Calculated properties

We ran DFT-r2SCAN on a neutral Ni vacancy defect (Vac_Ni) in Pr₂NiIr [P2₁/m, monoclinic] (remark: 4f moments left out) and found that its vacancy-induced change in total magnetic moment is 0.00 μB.

We ran DFT-r2SCAN on a neutral Be vacancy in BeSnP2 [I-42d] and found that its vacancy-induced change in total magnetic moment is 0.00 μB.

We ran DFT-r2SCAN on a neutral Mg vacancy in SrMg2Au [Cmcm] and found that its vacancy-induced change in total magnetic moment is 0.00 μB.

When a neutral Co vacancy defect (Vac_Co) in Fe₂Co₃Ge [P-3m1, trigonal] is calculated with DFT-r2SCAN, the vacancy-induced change in total magnetic moment is -2.77 μB.

When a neutral Cd vacancy in CuCd2InS4 [I-42m] is calculated with r²SCAN+rVV10, the vacancy-induced change in total magnetic moment is 0.00 μB.

We ran DFT-r2SCAN on a neutral Pd vacancy defect (Vac_Pd) in Sc₃Pd₄ [R-3, rhombohedral] and found that its vacancy-induced change in total magnetic moment is 0.00 μB.

When a neutral O vacancy in Zn2Mn3O8 [C2/m] is calculated with DFT-r2SCAN, the vacancy-induced change in total magnetic moment is 0.00 μB.

When a neutral Fe vacancy defect (Vac_Fe) in Ca₂FeRuB₂ [P-4m2, tetragonal] is calculated with r²SCAN+rVV10, the vacancy-induced change in total magnetic moment is -3.12 μB.

When a neutral Mg vacancy defect (Vac_Mg) in Li₂Mg₂Ag₅ [P-1, triclinic] is calculated with DFT-r2SCAN, the vacancy-induced change in total magnetic moment is 0.00 μB.

We ran r²SCAN+rVV10 on a neutral Se vacancy defect (Vac_Se) in GaSiSe₃ [P-31m, trigonal] and found that its vacancy-induced change in total magnetic moment is 0.00 μB.

When a neutral Te vacancy defect (Vac_Te) in Nb₃Sb₂Te₅ [I-43m, cubic] is calculated with r²SCAN+rVV10, the vacancy-induced change in total magnetic moment is 0.00 μB.

When a neutral La vacancy defect (Vac_La) in BaLa₂BeO₅ [P2₁/c, monoclinic] is calculated with DFT-r2SCAN, the vacancy-induced change in total magnetic moment is 0.00 μB.